DFT results

dried non-crystalline SiO2 with strained, surface-exposed Si and free OH at an areal density of 1.4 nm⁻², C atom (bonded to 3 H and N; one of 2 alike) of intact adsorbed HNMe2, areal coverage of 0.69 per square nanometer / r²SCAN on r²SCAN+rVV10 geometries (remark: one small patch, and a learned potential made the glass; the surface is metastable, as it has a lower form) / ground-state partial charge on C from Bader analysis 0.31 e / C Bader charge (core-hole state, incl. hole charge) -0.77 e / extra electrons in the adsorbate's Bader volumes with the core hole relative to the ground state (overestimate of charge transfer) 0.10 / range of initial-state C 1s core-level shifts among like atoms (max − min) 0.09 eV
amorphous form of InGaZnO4, In atom (bonded to 6 O; 3.70 Å from the defect) at an O vacancy holding one H (charge +1; as H on metal; the missing O was bonded to 1 In, 1 Ga and 2 Zn; nearest metals Ga at 1.9 Å, In at 2.3 Å, Zn at 2.6 Å, Zn at 3.1 Å and In at 3.6 Å) / r2SCAN meta-GGA (remark: such values missed their lab check, which had only other elements; a learned potential made the glass; includes a lasting rearrangement of the glass) / ¹¹⁵In NMR quadrupolar coupling parameter C_Q -144 MHz / asymmetry ηQ of the quadrupole coupling tensor 0.72
Si, Fe–H defect pair (Fe_i–H_i), spin magnetic moments of 2 and 3 μB in charge states +1 and 0, respectively, metastable in charge state +1 / HSE06 hybrid DFT / E(+/0) - E_VBM 0.20 eV / E_CBM - E(+/0) 0.94 eV
CH3* + O* → CH2* + OH* step on the (211) surface of Rh / r²SCAN+rVV10//rev-vdW-DF2 (remark: the same calculation in rev-vdW-DF2 missed its lab check; the slab's lower magnetic state isn't used) / reaction barrier referenced to the separately adsorbed reactants 1.12 eV
Be in P6_3/mmc, #194, cubic stacking band of 4 layers on (0001), both boundaries taken together / LDA on r²SCAN geometries (remark: not checked against measurements) / fault energy per unit area 1065 mJ/m²
transfer of one oxygen atom from adsorbed MoOBr2 to the Mo/N-terminated β-Mo2N(001) surface to leave adsorbed MoBr2 / RPBE//rev-vdW-DF2 / transition-state energy relative to the adsorbed reactant 0.78 eV
Ru(0001) fully covered with fcc-site H, N atom (bonded to 2 H, and to 2 Ru of the surface) of intact adsorbed NH2, areal coverage of 0.99 per square nanometer / RPBE ΔSCF on r²SCAN+rVV10 geometries (remark: at best metastable, as a reacted form is lower; a bond of the surface opens) / N 1s XPS peak position on a Fermi-referenced binding-energy scale calibrated with one measured line 398.18 eV
Ca2MgPd2 in Immm, axes a < b < c / r2SCAN meta-GGA / lattice parameter along the a axis 4.313 Å / lattice constant b 5.905 Å / lattice constant c 8.886 Å
Si replacing Sc at the Σ3 (112) symmetric tilt boundary about [1-10] in Cu3Au-type Al3Sc, solute at the Sc site with the most free volume, 1 atom per 1.64 nm² / r2SCAN meta-GGA (remark: not checked against measurements) / E_seg relative to a substitutional site in bulk Al3Sc (negative if bound) -2.17 eV
clean Ni(100) surface after uptake of 1.0 N atoms/nm², reaction NH3(g) → N(surface) + 3/2 H2(g), 0.96 nm² supercell / rev-vdW-DF2//r²SCAN+rVV10 (remark: r2SCAN+rVV10 missed its lab check; its electronic state is in doubt) / mean ΔE_rxn from zero up to this coverage -0.25 eV
amorphous LaAlO3, reaction La-O + NH3 → La-NH2 + H-O of one molecule with one La-O bond, at one 2.37 Å bond picked for a low product, with the attacked La bonded to 6 O, and the leaving O to 4 La at angles of 96°, 115° and 138° to the bond / transition-state theory on r²SCAN+rVV10 (remark: not checked against measurements; a learned potential made the glass; other bonds change too; may be several orders of magnitude too high; the search is unsure in glasses with a metal; includes the molecule's move from another atom, where it may react more easily; the attacked bond doesn't fully break; no tunnelling or back reaction) / intrinsic rate constant at 25 °C with the molecule in place at the bond (log10 of the value in s⁻¹) -15.0
second transition state in the aqueous cleavage of the Si-O bond of Si(C2H5)(OH)2-OSiH3 (a cluster model of a low-k film or a silane's monolayer) by HF with H3O⁺, 3 further explicit waters, etchant at 1 mol/L, its parts already together, associative path; at this point: H transfer / B3LYP-D4/C-PCM / internuclear distance of the scissile Si–O bond to the leaving group 1.849 Å / magnitude of the imaginary wavenumber 559 cm⁻¹
gaseous MnO3Cl⁻, doublet, anion of: chlorotrioxomanganese / ωB97X-D3(BJ) / q_Hirshfeld(Mn) 0.35 e / min. signed Hirshfeld charge on one O atom -0.38 e / highest Hirshfeld charge on any O atom -0.34 e / q_Hirshfeld(Cl) -0.29 e / Hirshfeld spin population on the Mn atom 0.73 / lowest Hirshfeld spin population on a single O atom -0.04
the gas-phase dissociative ionization e⁻ + Ni(PF3) → Ni⁺ + PF3 + 2 e⁻ / B2GP-PLYP-D3(BJ)//ωB97X-D3(BJ) (remark: not checked against measurements) / 0 K thermochemical limit for the reaction 10.09 eV
CH3C(O)N adsorbed on Cu(111) / rev-vdW-DF2 / minimum bond length from adsorbed-species nitrogen to surface copper 1.95 Å / minimum bond length from adsorbed-species oxygen to surface copper 2.08 Å / largest C-H bond length inside the adsorbate 1.10 Å / d_C–C of the adsorbed species 1.51 Å / C–N bond distance in the adsorbate 1.35 Å / C–O bond distance in the adsorbate 1.28 Å
alpha-Al2O3 in R-3c, interstitial Fe, charge -1, spin 1/2, about C1 symmetry, nucleus: Fe with 3 O at 1.86 to 2.08 Å and 3 Al at 2.14 to 2.26 Å, part of the defect and with the most spin / DD-PBE0 on HSE06 geometries (remark: transition-metal guests' couplings missed their lab check; this charge is never the stable one; the orbital term is left out, and may be large) / isotropic ⁵⁷Fe hyperfine coupling constant A_iso -51.0 MHz / anisotropic ⁵⁷Fe hyperfine coupling constant b (A∥ = a + 2b) -15.2 MHz
wurtzite GaN doped with 16.7% B on the cation sites, 0 GPa, Ga40B8N48 quasirandom supercell, single configuration / HSE06 hybrid DFT (remark: the same calculation in r2SCAN+rVV10 missed its lab check) / high-frequency relative permittivity ε∞ perpendicular to c 5.09 / extraordinary component of the high-frequency dielectric tensor, E ∥ c 5.29
clean (0001) surface of β-Si3N4, N atom (in C9H24HfN3; bonded to 2 C and Hf, and to Si of the surface; N-C 1.50 to 1.51 Å, N-Hf 2.21 Å, N-surface Si 1.96 Å) of the adsorbed product of the step Hf(NEtMe)4 → Hf(NEtMe)3* + NEtMe*, areal coverage of 0.67 per square nanometer / HSE06 ΔSCF on r²SCAN+rVV10 geometries (remark: not checked against measurements; the surface is metastable, as it has a lower form; the product may have lower forms) / N 1s core-electron binding energy (CEBE) relative to that of N with 2 C and one Hf as bonded neighbors in the free TEMAH molecule 3.12 eV
otherwise clean Si(001)-2×1, reaction H* + H* → H2(g) (recombinative desorption) at facing atoms of two dimer rows (Si-H and Ge-H), 2.36 nm² cell / r²SCAN+rVV10 (remark: not checked against measurements; a bare dimer is flat rather than buckled in some state; a state with two lone dangling bonds may have a lower, spin-polarized form; its electronic state is in doubt) / reaction energy ΔE before by-product desorption, products adsorbed 1.84 eV
Si_Hf–V_O pair at the 180° (010) DW in polar o-phase Hf0.5Zr0.5O2 (Pca2_1), Pbca-type DW (tetragonal-mode reversal, no polar-layer shift), alternating (001) cation planes, charge state 0, complex at (0, 0, 0) and (0.25, -0.25, 0.25) of the nonpolar parent, 3-coordinate O site, 53 Å² of DW per complex, DW migration with O crossing the cation plane / PBEsol on r²SCAN+rVV10 geometries (remark: not checked against measurements) / energy barrier for moving the defect-free domain wall over the same wall area 0.729 eV
pristine Mo(110), reaction [C4H9S]* + MoCl5 → Cl* + [C4H9S]MoCl4* at a full inhibitor layer of butanethiol (bound by BuSH → C4H9S* + ½ H2; 5.9 per nm²), less one molecule per cell,, surface cell area 1.54 nm², p = 10 Pa / transition-state theory on rev-vdW-DF2//r²SCAN+rVV10 (remark: not checked against measurements; from a constrained structure, not a true saddle; the adsorbed precursor is ionized, so this holds only at about one per cell; the top may be a constrained point on the way into the layer; with estimated vibrations) / Arrhenius Ea of the reaction from the adsorbed state at 400 °C 0.61 eV / log10 of the rate constant from the adsorbed state in s⁻¹ at 400 °C 7.6
gaseous SnEtCl3, name: trichloro(ethyl)tin / ωB97X-D3(BJ) / center–ligand internuclear distance R(Sn–C) 2.112 Å / center–ligand internuclear distance R(Sn–Cl) 2.301 Å / smallest C–Sn–Cl bond angle 111 deg / largest ∠C–Sn–Cl 114 deg / smallest Cl–Sn–Cl bond angle 106 deg / largest chlorine–tin–chlorine bond angle 107 deg
pair of neutral Ar and Rh atoms in vacuum, collision: head-on, energy: CM frame, electronic state: lowest found / scalar-relativistic ωB97M-V (remark: not checked against measurements) / classical turning point at 1000 eV 0.567 Å / classical turning point at 3000 eV 0.3875 Å
a free-standing (111) film of 5 cation layers cut from monoclinic (P21/c) Hf0.5Zr0.5O2, Hf and Zr in alternate planes, 2×1 cell, bare / r²SCAN+rVV10 (remark: not checked against measurements; the k-mesh can miss a band edge) / mean IE of the two faces 7.12 eV / electron affinity E_vac − EC (avg. of both sides) 2.85 eV / theoretical bandgap energy (counting any surface states) 4.3 eV